DFT results

scalar-relativistic MP2 run on free pair of neutral rhenium and bismuth atoms, lowest electronic state found, spin-unrestricted (remark: less sure, as one determinant describes the pair poorly; unlike r2SCAN's) finished: net number of unpaired spins (0.45 Å apart) = 2
scalar-relativistic r2SCAN run on free pair of neutral argon and tin atoms, lowest electronic state found, spin-unrestricted finished: net number of unpaired spins (1.2 Å apart) = 2, net number of unpaired spins (1.3 Å apart) = 2, net number of unpaired spins (1.4 Å apart) = 2, net number of unpaired spins (1.5 Å apart) = 2, net number of unpaired spins (1.6 Å apart) = 2, net number of unpaired spins (1.8 Å apart) = 2
scalar-relativistic r2SCAN run on free pair of neutral nitrogen and bromine atoms, lowest electronic state found, spin-unrestricted (remark: spin-contaminated, so the true ground state's may differ) finished: net number of unpaired spins (0.3 Å apart) = 2
scalar-relativistic r2SCAN run on free pair of neutral boron and barium atoms, lowest electronic state found, spin-unrestricted finished: net number of unpaired spins (1 Å apart) = 1, net number of unpaired spins (1.1 Å apart) = 1, net number of unpaired spins (1.2 Å apart) = 1, net number of unpaired spins (1.3 Å apart) = 1, net number of unpaired spins (1.4 Å apart) = 1, net number of unpaired spins (1.5 Å apart) = 1